amorphous SiO$_2$ with 1.4 free OH per nm², reaction Si* + 4 CH3OH(g) → Si vacancy holding 4 H + Si(OCH3)4(g) at a top Si atom (originally bonded to 4 O), in-plane supercell area: 1.45 nm2; rev-vdW-DF2//r2SCAN+rVV10 (remark: r2SCAN+rVV10 missed its lab check on which materials etch; a state may be metastable; another Si also takes a fifth neighbour, which the equation doesn't show; one patch of a glass that a learned potential made; the site is in a strained three-membered ring; the surface is metastable, as it has a lower form); overall ΔE per removed atom -2.36 eV
bulk PbF$_2$ crystal [Fm-3m], etch reaction PbF2(s) + H(Me2amd)(g) → PbF(Me2amd)(g) + HF(g) (Me2amd = N,N'-dimethylacetamidinate); HSE06-D3(BJ)//r2SCAN+rVV10 (remark: only r2SCAN+rVV10 has a lab check's verdict); overall ΔE per removed atom 2.48 eV
bare α-Al2O3(0001), reaction Al* + 3 HCl(g) + CH3CN(g) → Al vacancy holding 3 H + AlCl3(CH3CN)(g) at a top Al atom (originally bonded to 3 O), 1.37 nm² cell; RPBE//r2SCAN+rVV10 (remark: not checked against measurements); overall ΔE per removed atom -2.22 eV
amorphous form of HfOF$_2$, reaction Hf* + 4 F* + 4 Ga(NMe2)3(g) → Hf vacancy + Hf(NMe2)4(g) + 4 GaF(NMe2)2(g) at a top Hf atom (originally bonded to 6 F), in-plane supercell area: 1.39 nm2; rev-vdW-DF2//r2SCAN+rVV10 (remark: r2SCAN+rVV10 missed its lab check on which materials etch; one site of one small amorphous model); overall ΔE per removed atom 4.04 eV